r²SCAN predicts that interstitial hydrogen near the interface of an Al2O3 layer on In-terminated InAs(001) (1.0 Å into the InAs from interface 2, the lower cation-terminated (001) face of InAs against Al2O3, bonded to 1 O at charge +1, bonded to 1 In at charge -1) (remark: one site in one model; one charge is only metastable; not converged with the cell's size; its depth differs with its charge; the same calculation in HSE06 missed its lab check) has a Fermi level position above the InAs VBM where the stable charge state changes between +1 and -1 of 1.13 eV.
r²SCAN gives a vacant In site near the interface of HfO2 with In-terminated InAs(001) (3.5 Å into the InAs from interface 2, the lower cation-terminated (001) face of InAs against HfO2, at a site bonded to 4 As) (remark: one site in one model; one charge is only metastable; the defect moves or rebonds away from this site; the same calculation in HSE06 missed its lab check) a Fermi level position above the InAs VBM where the stable charge state changes between +1 and 0 of 0.76 eV.